When initially clean NiAl(110) after adsorption of 13.0 S atoms per nm² (surface unit cell of 0.92 nm²) is calculated with r2SCAN+rVV10 (remark: a rebuilt layer, which a real surface needn't reach; r2SCAN+rVV10's magnetism here may be an artefact; this method missed its lab check on level shifts), the Φ(modified) − Φ(unmodified) is 0.60 eV.